The reaction O-AlMeCl* + H2O → O-AlCl(OH)* + CH4 (co-reactant's ligand exchange; following O-H* + AlMe2Cl → O-AlMeCl* + CH4; the grafted Al is bonded to one O and one OH of the surface) on hydroxylated α-cristobalite SiO₂(101) with 4.9 single silanols per nm² (1.63 nm² supercell) was studied in r2SCAN+rVV10, where its length of the new Al-O bond in the product equals 1.71 Å and its length of the new H-O bond in the product equals 0.98 Å. Within r2SCAN+rVV10, the reaction O-H* + AlEt3 → O-AlEt2* + C2H6 (first ligand exchange) on hydroxylated α-Al2O3(0001), with 15.3 bridging OH per nm² (1.37 nm² cell) is found to have a length of the new Al-O bond in the product of 1.77 Å. Within r2SCAN+rVV10, the reaction O-H* + AlMe3 → O-AlMe2* + CH4 (first ligand exchange) on hydroxylated anatase TiO₂(001) (4.7 terminal OH nm⁻²) (1.28 nm² supercell) (remark: other bonds change too) is found to have a length of the new Al-O bond in the product of 1.86 Å. The reaction O-H* + AlMe2Cl → O-AlMeCl* + CH4 (first ligand exchange) on hydroxylated m-HfO₂(001) with 7.6 bridging OH groups per nm² (1.06 nm² supercell) was studied in r2SCAN+rVV10, where its length of the new Al-O bond in the product equals 1.83 Å. Within r2SCAN+rVV10, the reaction O-H* + AlMe2(OiPr) → O-AlMe(OiPr)* + CH4 (first ligand exchange) on hydroxylated m-ZrO₂(001) with 7.5 bridging OH groups per nm² (1.07 nm² supercell) is found to have a length of the new Al-O bond in the product of 1.78 Å. Within r2SCAN+rVV10, the reaction O-H* + O-AlCl2* → (O)2AlCl* + HCl (later ligand exchange; following O-H* + AlCl3 → O-AlCl2* + HCl; the grafted Al is bonded to one O and one OH of the surface) on OH-covered a-InGaZnO₄ with 6.9 OH nm⁻² (1.16 nm² supercell) (remark: may be largely strain; one patch of a glass that a learned potential made; other bonds change too) is found to have a length of the new Al-O bond in the product of 1.80 Å.